{"formula": "barium indium tantalate", "sg": "Fm-3m, #225", "xc": "DFT (r2SCAN)", "Ba 5p PDOS per atom integrated over occupied states": 5.9, "DOS-weighted average of E − E_VBM over occupied Ba 5p states [eV]": -10.43, "In 5s PDOS per atom integrated over occupied states": 0.5, "DOS-weighted average of E − E_VBM over occupied In 5s states [eV]": -5.34, "In 5p PDOS per atom integrated over occupied states": 0.8, "DOS-weighted average of E − E_VBM over occupied In 5p states [eV]": -3.37}
{"formula": "Mn3Pd3Pt2", "sg": "Cmmm", "xc": "DFT (r2SCAN)", "electronic density of states N(EF) with SO coupling [per eV per atom]": 0.42}
{"formula": "V2NiCu", "sg": "P4/mmm, #123", "xc": "DFT (r2SCAN)", "average volume of vanadium atoms by Bader partitioning [Å³]": 10.6, "average volume of nickel atoms by Bader partitioning [Å³]": 13.3, "average volume of copper atoms by Bader partitioning [Å³]": 13.9}
{"formula": "Bi2ZnPdO6", "sg": "R3, #146", "xc": "DFT (r2SCAN)", "r²SCAN bandgap excluding SOC [eV]": 0.92}
{"formula": "Hf2Al3Ge2", "sg": "C2/m, #12", "xc": "DFT (r2SCAN)", "wavelength of the dip in R(λ) [nm]": 490, "dip reflectivity R_dip [%]": 54}
{"formula": "SrSi2B2O8", "sg": "Pnma, #62", "xc": "DFT (r2SCAN)", "electron effective mass along the a axis [m0]": 0.51, "me*[001] [m0]": 0.54, "b-axis electron effective mass [m0]": 0.55}
{"formula": "CaMg6Ga2", "sg": "P4/mmm, #123", "xc": "DFT (r2SCAN)", "small-sphere absorption in water over the 400–700 nm range [μm²/μm³]": 12, "small-sphere absorption in water over the 700–1350 nm range [μm²/μm³]": 3.3}
{"formula": "Ca3Cu3(AsO4)4", "sg": "P21/c", "xc": "DFT (r2SCAN)", "B0 [GPa]": 64}
{"formula": "Co3Cu", "sg": "R-3m, #166", "xc": "DFT (r2SCAN)", "Fermi-level DOS projected onto Co 3d orbitals (per eV per Co atom)": 0.73, "Fermi-level DOS projected onto Cu 3d orbitals (per eV per Cu atom)": 0.17}
{"formula": "Ni3Zn2Ga", "sg": "P-3m1, #164", "xc": "DFT (r2SCAN)", "nearest-neighbour bond length d(Ni–Ga) [Å]": 2.46, "nearest-neighbour bond length d(Ni–Zn) [Å]": 2.46}
{"formula": "potassium hexafluorotechnetate(IV)", "sg": "P-3m1, #164", "xc": "DFT (r2SCAN)", "K 3p PDOS per atom integrated over occupied states": 6.0, "DOS-weighted average of E − E_VBM over occupied K 3p states [eV]": -11.73, "Tc 4d PDOS per atom integrated over occupied states": 4.5, "DOS-weighted average of E − E_VBM over occupied Tc 4d states [eV]": -3.26, "F 2p PDOS per atom integrated over occupied states": 5.6, "DOS-weighted average of E − E_VBM over occupied F 2p states [eV]": -3.97}
{"formula": "K3NaCe2O6", "sg": "C2/m, #12", "xc": "r2SCAN with spin–orbit coupling", "energy separation of the spin-split valence bands [meV]": 0.00, "valence-band spin-splitting strength αv [eV Å]": 0.00, "spin-splitting energy ΔE (CB) [meV]": 0.00, "spin-splitting strength α in the conduction band [eV Å]": 0.00}